Simulation summary

Calculations on a top Al atom (originally bonded to 5 F) carrying 2 NMe2 (the surface has 2 F fewer) on amorphous AlF3 (1.39 nm² cell) with r²SCAN+rVV10 (remark: one site of one small amorphous model) yield a Bader charge of the Al atom of 2.57 e, a Σq_Bader over the ligands of -1.50 e, an outward displacement Δz of the aluminum atom of -0.62 Å, a shortest bond length between the Al atom and the surface of 1.83 Å and a no. of Al-surface bonds left of 4.

Calculations on a top Al atom (originally bonded to 3 O) carrying 3 Cl and 1 py (the surface has 3 H on its O atoms; py = pyridine) on adsorbate-free α-Al2O3(0001) (cell area 1.37 nm²) with r²SCAN+rVV10 (remark: a state may be metastable) yield a Bader charge of the Al atom of 2.51 e, a Σq_Bader over the ligands of -2.51 e, an outward displacement Δz of the aluminum atom of 2.14 Å, a shortest bond length between the Al atom and the surface of 1.77 Å and a no. of Al-surface bonds left of 1.